| compound | symmetry | system | method | remark | result | measured |
|---|---|---|---|---|---|---|
| monoclinic K6CuBiO2 | C2/m | - | HSE06 | - | calculated minimum direct energy gap 1.19 eV | - |
| orthorhombic Rb4MgHgF8 | Cmmm | - | r²SCAN+rVV10 | - | formation energy with respect to competing phases 2 meV/atom | - |
| orthorhombic Ti4B8H | Fmm2 | spin-restricted | r²SCAN | - | formation energy -0.9 eV/atom | - |
| NaNbO2 | P63/mmc | (0001) surface | r²SCAN | - | surface formation energy 1.1 J/m2 | - |
| Si: silicon with 3 Au added and 1 Si removed, in charge state −1, structure 9d04c4 | - | - | PBEsol | - | energy change from the start -0.16 eV | - |
| Tl2O | P-3m1 | - | r²SCAN+rVV10 | - | magnetic moment 0.0 Bohr magnetons per atom | - |
| CsAgCu2S2 | C2/m | - | HSE06 | - | calculated minimum direct energy gap 3.01 eV | - |
| orthorhombic NdScTe3 | Cmcm | - | r²SCAN | - | V/N 31 Å^3/atom | - |
| tetragonal GdZrP | I4/mmm | - | r²SCAN | - | maximum local magnetic moment 7.28 μ_B; J_s 0.00 T; magnitude of the spin polarisation of the Fermi-level density of states 0.0 %; magnetic energy difference ΔE = E_other − E_FM (lowest-energy other order) -15 meV per magnetic atom | - |
| monoclinic Pt4TlAs4P2 | Cc | - | r²SCAN | - | formation energy -0.5 eV/atom | - |
| (111)-oriented cubic NiSi2 surface | Fm-3m | spin-restricted | PBE | - | work function φ 4.6 eV | NiSi2 (Fm-3m): work function = 5.03 eV |
| cubic LaDyNi4 | F-43m | - | r²SCAN | 4f moments left out | magnetic moment 0.0 Bohr magnetons per atom | - |